Q: What does HSE give for a Ru interstitial defect (Ru_i) in 4H-carborundum (4H polytype, charge -1, spin 1/2, about C1 symmetry, nucleus: Si with 4 C at 1.76 to 1.90 Å, 3.81 Å from the atom with the most spin) (remark: the isotropic part lacks core polarization)?
A: The smallest-magnitude principal value of the ²⁹Si hyperfine tensor is -30.5 MHz, the ²⁹Si hyperfine parameter A_2 (principal values ordered by magnitude) is -30.5 MHz and the ²⁹Si A-tensor eigenvalue of greatest magnitude is -36.5 MHz.

Task: estimate the HSE result for the Cr-Ga pair (Cr_i–Ga_Si) in Si (elemental silicon) (charge +1, spin 2, about Cs symmetry, nucleus: Si with 4 Si at 2.33 to 2.42 Å and 1 Cr at 2.52 Å, 2.52 Å from the atom with the most spin, mean of 2 alike) (remark: the isotropic part lacks core polarization).
Answer: smallest-magnitude principal value of the ²⁹Si hyperfine tensor 5.94 MHz, ²⁹Si hyperfine parameter A_2 (principal values ordered by magnitude) 7.57 MHz and ²⁹Si A-tensor eigenvalue of greatest magnitude 9.66 MHz